Computed values

Cd2SnO4 (C2/m), (100) surface, 10.0 Å film by DFT-HSE06 → surface energy per unit area 0.59 J/m2
TaMoS3Se (Cm, No. 8), 2D sheet, layer number N = 1 by DFT-r2SCAN → DOS within ~0.2 eV of EF 0.473 states/eV per atom
Ti3IrRh2 (P4/mmm, No. 123), Mn_{Ti} center (next to 4 Ir, 4 Rh and 4 Ti), on 1 of 12 sublattice sites by HSEsol → DOS within ~0.4 eV of EF 0.478 states/eV per atom, spin polarisation of the electronic states near the Fermi level -8.03 %, net spin magnetisation per cell 2.572 Bohr magnetons, largest single-site spin moment (m_max) 4.287 Bohr magnetons
Pb6Se5Te (P-3m1, No. 164), (10-10) slab, thickness t = 11.3 Å by PET-OMAD-S (machine-learned potential) → surface energy per unit area 0.45 J/m2
Ca5MgTe6 (C2/m, No. 12) by DFT-r2SCAN → average volume per atom 31.6 Å³/atom
kesterite Cu2ZnGeS4 (I-4), Ca substituting for Zn, 1 in 5 by DFT-r2SCAN → a-axis length 5.324 Å, c lattice constant 10.71 Å, average of the 4 shortest interatomic distances from the doping site 2.633 Å, atomic volume change ΔΩ/Ω0 2.380 %
Ti5Se4 (I4/m, No. 87), Na_{Ti} center (7-fold site), 20% Na doping by v2-sregTM → DOS within ~0.4 eV of EF 0.804 states/eV per atom
SrCaAuZn (Amm2, No. 38) by DFT-PBEsol → average volume per atom 27.2 Å³/atom